compound	method	interatomic distance between the central molybdenum atom and the oxygen atom of the ligand [Å]	shortest Mo-C bond length (center to ligand) [Å]	r_max(Mo–C), central atom to ligand [Å]	IAO atomic charge at the Mo centre [e]	QTAIM charge on the central Mo [e]
gaseous Mo(O)Me4	PBE0-D3(BJ)	1.658	2.117	2.195	1.48	2.09